First-principles data

- amorphous InGaZnO₄ with a low mass density of 4.75 g cm⁻³, O atom (bonded to 1 In and 2 Ga; 3.52 Å from the defect) at an O vacancy holding one H (charge +1; as H on metal; the missing O was bonded to 2 In and 1 Ga; nearest metals Ga at 1.9 Å, In at 2.4 Å, In at 2.9 Å, Zn at 3.3 Å and Zn at 4.0 Å): HSE06 on r2SCAN geometries (remark: such values missed their lab check; a learned potential made the glass) ¹⁷O quadrupole coupling C_Q (eQV_zz/h) 5.31 MHz
- amorphous In-Ga-Zn-O (In:Ga:Zn = 5:1:3), O atom (bonded to 2 In and 2 Zn; 2.82 Å from the defect) at an O vacancy holding one H (charge +1; as H on metal; the missing O was bonded to 3 In and 1 Ga; nearest metals Ga at 1.8 Å, In at 2.2 Å, In at 2.3 Å, In at 2.3 Å and In at 3.4 Å): LAK on r2SCAN geometries (remark: such values missed their lab check; a learned potential made the glass; the sign means little, as η is near 1) ¹⁷O quadrupole coupling C_Q (eQV_zz/h) 2.20 MHz
- amorphous In-Ga-Zn-O (In:Ga:Zn = 4:2:3), O atom (bonded to 3 In at 2.12 to 2.21 Å), pristine, quenched model 5: DFT-r2SCAN (remark: such values missed their lab check; a learned potential made the glass) ¹⁷O quadrupole coupling C_Q (eQV_zz/h) 3.81 MHz, quadrupolar asymmetry 0.78
- amorphous In-Ga-Zn oxide (In:Ga:Zn = 1:2:1), O atom (bonded to 2 Ga and 1 Zn; 3.98 Å from the defect) at an O vacancy holding one H (charge -1; as H on metal; the missing O was bonded to 3 Ga; nearest metals In at 1.6 Å, Zn at 1.7 Å, In at 2.6 Å, Ga at 2.7 Å and Zn at 3.9 Å): LAK on r2SCAN geometries (remark: such values missed their lab check; a learned potential made the glass; metals trap two of the electrons, and in HSE06 such forms are almost never as stable as charge +1) ¹⁷O quadrupole coupling C_Q (eQV_zz/h) 5.51 MHz
- amorphous In-Ga-Zn oxide (In:Ga:Zn = 10:1:1), O atom (bonded to 3 In and 1 Ga; to 2 In and 1 Ga without the defect; 3.18 Å from the defect) at an O vacancy holding one H (charge +1; as H on metal; the missing O was bonded to 3 In; nearest metals In at 2.1 Å, In at 2.3 Å, In at 2.4 Å, In at 2.9 Å and Zn at 3.2 Å): LAK on r2SCAN geometries (remark: such values missed their lab check; a learned potential made the glass; the sign means little, as η is near 1) ¹⁷O quadrupole coupling C_Q (eQV_zz/h) -4.12 MHz
- amorphous In-Ga-Zn-O (In:Ga:Zn = 3:1:2), O atom (bonded to 2 In and 1 Zn; to 3 In and 1 Zn without the defect; 3.16 Å from the defect) at interstitial H (charge -1; as a hydroxyl; nearest metals Zn at 2.5 Å, Ga at 2.6 Å, Zn at 2.6 Å, Zn at 2.6 Å and In at 2.7 Å): LAK on r2SCAN geometries (remark: such values missed their lab check; a learned potential made the glass; it may ionize in a larger cell; metals trap two of the electrons, and in HSE06 such forms are almost never as stable as charge +1; includes a lasting rearrangement of the glass) ¹⁷O quadrupole coupling C_Q (eQV_zz/h) 5.28 MHz
- amorphous Ga₂O₃ (a-Ga₂O₃), O atom (bonded to 3 Ga at 1.86 to 1.92 Å) (the higher in coupling of 2 such), pristine, quenched model 3: HSE06 on r2SCAN geometries (remark: such values missed their lab check; a learned potential made the glass) ¹⁷O quadrupole coupling C_Q (eQV_zz/h) 5.37 MHz
- amorphous In-Ga-Zn oxide (In:Ga:Zn = 1:3:2), O atom (bonded to 1 Ga and 2 Zn at 1.79 to 1.97 Å), defect-free, quenched sample 7: HSE06 on r2SCAN geometries (remark: such values missed their lab check; a learned potential made the glass) ¹⁷O quadrupole coupling C_Q (eQV_zz/h) 5.48 MHz
- amorphous In-Ga-Zn-O (In:Ga:Zn = 2:2:1), O atom (bonded to 1 In and 2 Zn; 3.77 Å from the defect) at interstitial H (charge +1; as a hydroxyl; nearest metals Ga at 2.4 Å, Zn at 2.6 Å, In at 2.7 Å, Ga at 2.8 Å and In at 2.9 Å): DFT-r2SCAN (remark: such values missed their lab check; a learned potential made the glass) ¹⁷O quadrupole coupling C_Q (eQV_zz/h) 4.79 MHz, quadrupolar asymmetry 0.34
- amorphous Ga-Zn oxide (Ga:Zn = 5:1), O atom (bonded to 3 Ga; 2.79 Å from the defect) at an O vacancy holding one H (charge +1; as H on metal; the missing O was bonded to 3 Ga; nearest metals Ga at 1.7 Å, Ga at 1.8 Å, Ga at 2.2 Å, Ga at 3.5 Å and Ga at 3.5 Å): HSE06 on r2SCAN geometries (remark: such values missed their lab check; a learned potential made the glass) ¹⁷O quadrupole coupling C_Q (eQV_zz/h) 5.13 MHz
- amorphous In-Ga-Zn oxide (In:Ga:Zn = 2:1:1), O atom (bonded to 1 In, 1 Ga and 1 Zn; 2.76 Å from the defect) at an O vacancy holding two H (charge 0; as two H on metals; the missing O was bonded to 2 In and 2 Zn; nearest metals Zn at 2.0 Å, In at 2.1 Å, In at 2.2 Å, Zn at 2.5 Å and Zn at 3.4 Å): HSE06 on r2SCAN geometries (remark: such values missed their lab check; a learned potential made the glass) ¹⁷O quadrupole coupling C_Q (eQV_zz/h) 4.54 MHz
- amorphous In-Ga-Zn oxide (In:Ga:Zn = 2:1:2), O atom (bonded to 2 In and 2 Zn at 1.94 to 2.33 Å), defect-free, quenched sample 4: DFT-r2SCAN (remark: such values missed their lab check; a learned potential made the glass) ¹⁷O quadrupole coupling C_Q (eQV_zz/h) 3.33 MHz, quadrupolar asymmetry 0.18